First-principles data

## Ti₆RhPd (Pm3̄, cubic)
DFT-PBEsol results
average volume per atom: 15 Å³ per atom